According to r2SCAN+D3(BJ)-ATM, a bismuth atom occupying a cadmium lattice site (next to 1 Se and 3 Te) in Cd2SeTe (P3m1) (substitution level 1/16) (remark: doubtful: it includes the strain energy of another functional's geometry) has a substitution energy of 2.32 eV.
According to rev-vdW-DF2, Ga substituting for Hf in 1T-HfTe2 (P-3m1) (1 in 9) (remark: doubtful: it includes the strain energy of another functional's geometry) has a substitution energy of 2.65 eV.
According to DFT-PBEsol, an oxygen atom occupying a fluorine lattice site in strontium lead fluoride Sr5Pb3F (Fmmm) (substitution level 1/4) has a substitution energy of 0.93 eV.
At the DFT-r2SCAN level, Pt substituting for Pd in Hf2PdAg3 (P4mm) (1 in 4) shows a substitution energy of -0.76 eV.
According to rev-vdW-DF2, an indium atom occupying a cadmium lattice site (site 2 of 5) in Cd5ZnS3Te3 (Cm) (substitution level 1/15) (remark: doubtful: it includes the strain energy of another functional's geometry) has a substitution energy of 0.71 eV.
At the BEEF-vdW level, a gallium atom occupying a zinc lattice site (site 2 of 4) in cadmium mercury zinc telluride Cd3HgZn4Te8 (R3m) (substitution level 1/12) (remark: doubtful: it includes the strain energy of another functional's geometry) shows a substitution energy of 0.79 eV.
At the MACE-MPA-0 (machine-learned potential) level, Co substituting for Ni in YNiP (P63/mmc) (1 in 12) shows a substitution energy of 0.48 eV.
According to SG4, Si substituting for Al (site 1 of 3) in Mg5Al9 (R-3m) (1 in 36) has a substitution energy of 0.05 eV.
At the DFT-PBEsol level, a silver atom occupying a rhodium lattice site (next to 6 Al and 3 U) in U-Rh-Al compound URhAl (P-62m) (substitution level 1/9) shows a substitution energy of 2.17 eV.
At the SCAN+rVV10 level, Co substituting for Ru in B2 RuAl (Pm-3m) (1 in 16) (remark: doubtful: it includes the strain energy of another functional's geometry) shows a substitution energy of 0.35 eV.
According to DFT-PBEsol, an antimony atom occupying a silicon lattice site (site 3 of 3) in pentaniobium trisilicide (Fmmm) (substitution level 1/12) has a substitution energy of 2.62 eV.
According to r2SCAN+rVV10, a manganese atom occupying a molybdenum lattice site in D019 MoCo3 (P6_3/mmc) (substitution level 1/6) (remark: doubtful: it includes the strain energy of another functional's geometry) has a substitution energy of 0.19 eV.
According to DFT-r2SCAN, an arsenic atom occupying a bismuth lattice site (site 2 of 3) in Ba-Sr-Mg-Bi compound BaSrMg2Bi4 (I4mm) (substitution level 1/20) has a substitution energy of -0.59 eV.
At the DFT-r2SCAN level, an indium atom occupying a strontium lattice site in tetragonal strontium hafnium oxide (I4/mcm) (substitution level 1/8) shows a substitution energy of 5.66 eV.
At the MACE-MPA-0+D3(BJ) (machine-learned potential) level, a gold atom occupying an antimony lattice site (3-fold site) in Sb2AsS2 (C2/m) (substitution level 1/12) shows a substitution energy of 1.05 eV.
According to DFT-PBEsol, a germanium atom occupying a gold lattice site in copper gold oxide CuAuO2 (I4_122) (substitution level 1/8) (remark: doubtful: two programs disagree under PBEsol) has a substitution energy of -2.86 eV.
At the DFT-HSE06 level, As substituting for Si (6-fold site) in Nb10Si7 (P-31m) (1 in 14) shows a substitution energy of -0.02 eV.
According to SCAN+rVV10, an iodine atom occupying a sulfur lattice site (3-fold site) in Ag2Cr2SiS6 (C2/m) (substitution level 1/18) (remark: not the ground state; doubtful: it includes the strain energy of another functional's geometry) has a substitution energy of 0.93 eV.
At the PET-OMAD-S (machine-learned potential) level, a silicon atom occupying a germanium lattice site in yttrium ruthenium germanide YRu2Ge2 (I4/mmm) (substitution level 1/10) shows a substitution energy of -0.68 eV.
At the DFT-HSE06 level, a phosphorus atom occupying a sulfur lattice site (site 1 of 3) in Cd2Zn4S3Se3 (P3m1) (substitution level 1/12) shows a substitution energy of 2.48 eV.
At the DFT-r2SCAN level, a zinc atom occupying a gallium lattice site (next to 6 Ga, 1 Pd and 7 Ru) in Ru-Pd-Ga compound Ru5PdGa6 (C2/m) (substitution level 1/12) shows a substitution energy of 0.73 eV.
According to DFT-r2SCAN, a sulfur atom occupying an oxygen lattice site (site 3 of 5) in Lu2TiSiO7 (Cm) (substitution level 1/21) has a substitution energy of 3.82 eV.
At the optB86b-vdW level, a lead atom occupying an indium lattice site (site 2 of 4) in In4Ga3P3Sb4 (P1) (substitution level 1/8) (remark: doubtful: it includes the strain energy of another functional's geometry) shows a substitution energy of 0.86 eV.
According to MACE-MPA-0 (machine-learned potential), a palladium atom occupying a tin lattice site in Ruddlesden-Popper dibarium stannate (substitution level 1/5) has a substitution energy of 4.35 eV.